Calculated properties

crystal  symmetry  functional  remark  formation energy per atom [eV per atom]
GeSc2Te4  No. 82  MS1  -  -0.68
Ba3CaLa2N4  No. 6  rev-vdW-DF2  -  -0.98
Hg2ZnS3  No. 36  optB88-vdW  doubtful: it includes the strain energy of another functional's geometry  -0.46
Y3LuS4Te2  No. 5  PET-OMat-S (machine-learned potential)  -  -1.88